Calculated properties

Within DFT-r2SCAN, the point defect Clᵢ in Co₉Si₄B₂ in I-42m (remark: with the framework broken) is found to have a binding energy of an extra chlorine atom to the host lattice of -3.86 eV. Within DFT-r2SCAN, a (111)-oriented Zr₄MnCu surface in I422 is found to have a specific surface energy of 1.73 J/m2. Hf₄CN in I4₁md was studied in DFT-PBEsol, where its atomic volume equals 15.5 Å3/atom. The point defect Cᵢ in thortveitite-type scandium pyrogermanate in C2/m was studied in DFT-r2SCAN, where its relaxation volume of one C interstitial equals 3.2 Å3 and its Δμ_tot of the cell upon incorporation of a single C atom equals 0.00 μB. Within DFT-r2SCAN, a (010)-oriented VW surface in Cmmm is found to have an E_vac − EF of 4.89 eV. Within RPBE, a (0001)-oriented β1-Mg₃In surface is found to have a ΔE_H (RPBE) of -0.06 eV, an OH adsorption energy using the revised PBE functional of Hammer, Hansen and Nørskov of -1.59 eV and a H adsorption energy minus OH adsorption energy (RPBE) of 1.54 eV. Within RPBE, a (111)-oriented MnIr₇ surface in Fm-3m is found to have a ΔE_N (RPBE) of -0.07 eV. a (010)-oriented MnFe₄ surface in Fmmm was studied in DFT-r2SCAN, where its specific surface energy equals 2.06 J/m2.